amorphous InGaZnO4 of low density (5.24 g/cm³), In atom (bonded to 6 O; 3.91 Å from the defect) at an O vacancy (charge 0; the missing O was bonded to 1 In, 1 Ga and 2 Zn; nearest metals Ga at 1.5 Å, In at 1.9 Å, Zn at 2.4 Å, Zn at 2.5 Å and Zn at 3.6 Å) by DFT (r2SCAN) (remark: not checked against measurements; a learned potential made the glass; with the core hole its sign may differ) => initial-state In 1s binding energy relative to the average for indium in the defect-free film 0.18 eV, initial-state contribution to the In 1s binding energy shift, referenced to the same atom with no defect present 0.01 eV